Calculated properties

1. Mo1 Si2 (space group I4/mmm), Pt(Mo) defect: DFT (r2SCAN) (remark: not checked against measurements) formation energy relative to that of Pt's most stable site (extreme Mo-rich limit, where a native defect costs no energy) 3.47 eV, formation energy relative to that of Pt's most stable site (extreme Si-rich limit, where a native defect costs no energy) 0.00 eV, formation energy relative to that of Pt's most stable site (chemical potentials midway between their two extremes) 0.00 eV
2. Ni1 Si1 (space group Pnma), Pt(Si) defect: DFT (r2SCAN) (remark: not checked against measurements) formation energy relative to that of Pt's most stable site (extreme Ni-rich limit, where a native defect costs no energy) 0.23 eV, formation energy relative to that of Pt's most stable site (extreme Si-rich limit, where a native defect costs no energy) 4.44 eV, formation energy relative to that of Pt's most stable site (chemical potentials midway between their two extremes) 2.33 eV
3. Nb1 Si2 (space group P6_222), Pt(Nb) defect: RPBE (remark: not checked against measurements) formation energy relative to that of Pt's most stable site (extreme Nb-rich limit, where a native defect costs no energy) 2.87 eV, formation energy relative to that of Pt's most stable site (extreme Si-rich limit, where a native defect costs no energy) 0.00 eV, formation energy relative to that of Pt's most stable site (chemical potentials midway between their two extremes) 0.00 eV